Simulation summary

* clean cobalt (0001) versus OH-terminated amorphous HfO2 (6.7 OH/nm²), initial uptake of MoO2Cl2 after the inhibitor acetylacetone (enol) (100 Pa; a full layer wherever it stays), precursor at 10 Pa: transition-state theory on optB88-vdW//r2SCAN+rVV10 (no better than guessing on published processes) (remark: r2SCAN+rVV10 missed its lab check on sticking probabilities; first steps on ideal surfaces, not a film's selectivity; one patch of a glass that a learned potential made; the limits are for a further step that takes 1 s or no time; this approach missed its lab check on selectivity; uptake on Co(0001) is rough; uptake on HfO2 is rough) lower bound on log10 of the ratio of uptake rates, Co(0001) to HfO2, at 250 °C -2.6, orders of magnitude by which uptake on Co(0001) is faster than on HfO2 at 250 °C, upper limit 3.5